Calculated properties

Crystal & Space group & Theory & Remark & Result \\
\hline
SrIn4 & Cmcm & DFT (r2SCAN) & - & Im ε_inter at ħω = 3 eV 7.4; Im ε_inter at ħω = 5 eV 3.4 \\
HfNbS₄ & C2/m, No. 12 & r2SCAN+rVV10 & - & Hf 5d projected DOS at the Fermi level (states/eV per Hf atom) 0.33; Nb 4d projected DOS at the Fermi level (states/eV per Nb atom) 1.28; S 3p projected DOS at the Fermi level (states/eV per S atom) 0.15 \\
Ag₆SbZn & P4/mmm, No. 123 & DFT (r2SCAN) & - & elastic constant C11 134 GPa; elastic constant C12 67.6 GPa; elastic constant C13 82.7 GPa; elastic constant C33 106 GPa; elastic constant C44 31.3 GPa; elastic constant C66 4.4 GPa \\
KO₃PdSm & C2/m, No. 12 & DFT (r2SCAN) & - & elastic constant C11 230 GPa; elastic constant C12 69.5 GPa; elastic constant C13 39.9 GPa; elastic constant C22 278 GPa; elastic constant C23 35.3 GPa; elastic constant C33 87.5 GPa \\
Li₈PbSn₂ & R3̄m, No. 166 & DFT (r2SCAN) & - & real part of the dielectric function at 633 nm 1.6; imaginary part of the relative permittivity at 633 nm 12 \\
Ni₄P₃Y & P4/mmm, No. 123 & DFT (r2SCAN) & - & wavelength at the reflectance minimum 440 nm; reflectance R(λ_dip) 39 % \\
AlGa₅ & P2₁/m, No. 11 & DFT (r2SCAN) & - & absorption cross section per unit volume of a small sphere in water from 400 to 700 nm 3.8 μm²/μm³; absorption cross section per unit volume of a small sphere in water from 700 to 1350 nm 1.8 μm²/μm³ \\
Cl₆MnNaPb & C2, No. 5 & hybrid DFT (HSE06) & - & max. abs. magnetic moment per Mn atom (within atomic spheres) 3.78 μB \\
FeGeOTe & Pbcm, No. 57 & r2SCAN+rVV10 & - & mean atomic volume 18 A^3/atom \\
BaO₈P₂Rh & C2/m, No. 12 & DFT (r2SCAN) & - & mean atomic volume 14 A^3/atom \\
SrMg2PtAu & I4mm & DFT (r2SCAN) & - & elastic shear modulus 23.9 GPa; elastic modulus 64.0 GPa; Poisson's ratio 0.34; ρ 7.77 g/cm^3; bulk modulus −V(∂P/∂V) 64.6 GPa; elastic anisotropy index Aᵁ 0.13 \\
β-Ge₂Mo & I4/mmm, No. 139 & DFT (r2SCAN) & - & DOS at the Fermi level 0.12 per eV per atom \\
Rb₄Re₆S₁₃ & C2/c, No. 15 & r2SCAN+rVV10 & - & distance between nearest sulfur atoms 2.10 angstrom; shortest Re–S bond length 2.39 angstrom; shortest Rb–S bond length 3.16 angstrom \\
Ca₂In₈Mg & P4/mmm, No. 123 & DFT (r2SCAN) & - & elastic constant C11 64.5 GPa; elastic constant C12 18.5 GPa; elastic constant C13 36.3 GPa; elastic constant C33 55.7 GPa; elastic constant C44 24.8 GPa; elastic constant C66 10.9 GPa \\
Pd6CuIn & P4/mmm & DFT (r2SCAN) & - & real part of the dielectric function at 633 nm -10; imaginary part of the relative permittivity at 633 nm 19 \\
ZrNiAuAl & P63mc & DFT (r2SCAN) & metallic, and in good metals electrons carry most of the heat & B/G ratio 2.25; longitudinal speed of sound 5.14 km s⁻¹; shear wave velocity 2.71 km s⁻¹; average speed of sound 3.03 km s⁻¹; Debye characteristic temperature 355 K; minimum lattice thermal conductivity 0.91 W/(m·K) \\